At the B3LYP level, monoclinic Pb₄SOSeTe (space group P2/m, monoclinic) (remark: doubtful: it includes the strain energy of another functional's geometry) shows an energy of mixing from Pb4S2SeTe and Pb4O2SeTe in the P2/m structure of 33.80 meV/atom.